Calculated properties

| Compound | Symmetry | System | Functional | Result |
|---|---|---|---|---|
| CuKH3 | #194 | - | DFT-PBEsol | lowest ω_opt(Γ) (< 0 if imaginary) 81.24 cm⁻¹ |
| SnAg2SrS4 | #23 | [010] axis strained uniaxially by -1.6% | DFT-r2SCAN | strain energy 0.569 meV/atom; stress along the uniaxial loading direction (positive for tension) -0.445 GPa |